DFT results

crystal & space group & method & result \\
\hline
PdSn$_2$ & Pnnm, no. 58 & DFT (r2SCAN) & DOS within ~0.2 eV of E$_F$ 0.373 states/eV per atom; isotropically averaged Drude plasma energy 5.845 eV; (ρλ)_avg over directions 13.14 10⁻¹⁶ Ω m² \\
NbPt & P4/mmm & DFT (PBEsol) & DOS within ~0.2 eV of E$_F$ 0.586 states/eV per atom; mean carrier speed at the Fermi energy 6.240 10⁵ m/s; VRH shear modulus G 128.3 GPa; VRH-averaged elastic modulus E 330.1 GPa; elastic tensor component C$_{11}$ 475.0 GPa; elastic tensor component C$_{12}$ 94.30 GPa \\
ordered Mo$_{0.75}$W$_{0.25}$N & P$\bar{6}$m2, no. 187 & hybrid DFT (HSE06) & DOS within ~0.2 eV of E$_F$ 0.373 states/eV per atom \\
Pb4Ge3Sn & P3m1 & SCAN & DOS within ~0.2 eV of E$_F$ 0.266 states/eV per atom \\